formula  space group  system  experiment  theory  remark  result
Cs2AcBr5  P2_1/m  -  -  DFT-HSE06  -  calculated Eg (direct) 5.49 eV
ordered Hf0.5Zr0.5ReTc  R3m  -  -  DFT-r2SCAN  -  mass density 13.61 g/cc; formation energy with respect to competing phases 38 meV/atom; cohesive energy (E_coh) 6.98 eV/atom; DOS at EF 1.07 per eV per atom
K2RuSbO6  R3  -  -  DFT-r2SCAN  -  mass density 4.39 g/cc; formation energy with respect to competing phases 34 meV/atom; cohesive energy (E_coh) 4.32 eV/atom
TiTc2O6  C2/m  -  -  DFT-r2SCAN  -  mass density 6.04 g/cc; formation energy with respect to competing phases 37 meV/atom
AsN3S20Cl4  P1  gap: HSE06, wavelength: 589, thickness: 500  -  an independent-particle absorption spectrum (r2SCAN+D4, shifted to HSE06's gap)  -  calculated offset of the absorption edge above Eg 0.82 eV; polarization-dependent absorption edge shift 0.86 eV; absorption coefficient at 589 nm 0.03 per μm; photovoltaic efficiency limit for an absorber thickness of 500 nm 6.6 %; n(589 nm) 2.19; birefringence at a wavelength of 589 nm 0.226
orthorhombic MoO3  -  compare: structure  -  PBEsol against the same structure  -  PBEsol energy above the lower-energy polymorph reported for this attempt 37 meV/atom
TlCuTe  P4/nmm  -  -  DFT-r2SCAN  -  magnetic moment 0.00 Bohr magnetons per atom
TiFeCoSn  R-3m  -  -  DFT-r2SCAN  -  largest site-resolved magnetic moment 1.82 μ_B; μ0M 0.00 T; absolute spin polarisation at the Fermi level 0.0 %; min(E_non-FM) − EFM -57 meV per magnetic atom
AuI  P4_2/ncm  -  -  DD-r2SCANH with spin-orbit coupling  -  calculated bandgap 2.26 eV
AuBe5-type ZrNi5  F-43m  -  -  DFT-PBEsol  -  mass density 8.86 g/cc; DOS at EF 1.16 per eV per atom
Li4Ni3W2O11  P1  -  -  r2SCAN+U  -  mass density 6.31 g/cc; formation energy with respect to competing phases 62 meV/atom
ordered Sc0.5Al0.5N  P3m1  -  -  r2SCAN+rVV10  -  mass density 3.70 g/cc; formation energy with respect to competing phases 220 meV/atom; cohesive energy (E_coh) 6.14 eV/atom
Zr2Cu3Be  P6_3/mmc  -  -  DFT-r2SCAN  the magnetic order is undecided  largest site-resolved magnetic moment 0.29 μ_B; μ0M 0.14 T; absolute spin polarisation at the Fermi level 42 %; min(E_non-FM) − EFM 4 meV per magnetic atom
W2ReBC  Cmcm  -  -  DFT-r2SCAN  -  magnetic moment 0.00 Bohr magnetons per atom
CsBiCl6  R-3m  -  -  DFT-r2SCAN  -  clamped-ion permittivity ε∞ computed with the r2SCAN functional 3.87
Zr6Co22Al  Fm-3m  -  -  DFT-r2SCAN  -  largest site-resolved magnetic moment 1.93 μ_B; μ0M 0.92 T; absolute spin polarisation at the Fermi level 39 %; min(E_non-FM) − EFM 119 meV per magnetic atom
LiO3  P4_2/ncm  -  -  DFT-r2SCAN  the magnetic order is undecided  largest site-resolved magnetic moment 0.33 μ_B; μ0M 0.00 T; min(E_non-FM) − EFM -0.3 meV per magnetic atom
RbEuBr3  Pnma  -  -  r2SCAN+rVV10  the magnetic order is undecided  magnetic moment 1.40 Bohr magnetons per atom
ScTi3Fe8  P3m1  -  -  DFT-r2SCAN  -  magnetic moment 1.16 Bohr magnetons per atom
LiNbCo2H6  Fm-3m  nonmagnetic calculation  -  DFT-r2SCAN  -  modulus of elasticity in shear 45 GPa; Young's modulus 123 GPa
BeCO3  R3c  -  -  r2SCAN+rVV10  -  bulk modulus K 46 GPa
KMnF4  C2/m  -  -  r2SCAN+U+rVV10  the magnetic order is undecided  magnetic moment 0.67 Bohr magnetons per atom
AgCrP2S6  P2/c  -  -  r2SCAN+rVV10  -  E_form -0.50 eV/atom
HAsOI2  P-1  -  -  DFT-HSE06  -  calculated bandgap 2.95 eV
TlHgInTe4  I-4  -  -  DFT-HSE06  -  calculated Eg (direct) 0.73 eV
NiPSe3  R-3  -  -  r2SCAN+rVV10  -  mass density 5.07 g/cc; formation energy with respect to competing phases -38 meV/atom; cohesive energy (E_coh) 3.59 eV/atom
Y(OH)Se  P6_3mc  -  -  r2SCAN+D4  -  magnetic moment 0.00 Bohr magnetons per atom
Sc2O3  R-3c  -  Sc2O3 (Mn2O3 type, Ia-3): formation enthalpy -1908.6 kJ/mol, or -3.9563 eV/atom (298 K)  DFT-r2SCAN  -  E_form -3.82 eV/atom
NaY2FeO6  P2_1/c  -  -  DFT-PBE  -  mass density 4.99 g/cc; cohesive energy (E_coh) 5.74 eV/atom
LiMn5O10  Cm  -  -  r2SCAN+U  -  E_form -1.89 eV/atom
Ca2VO4  Pnma  -  -  r2SCAN+U  -  E_form -3.04 eV/atom
double perovskite NaLa2TaO6  -  -  -  r2SCAN+rVV10  -  E_form -3.40 eV/atom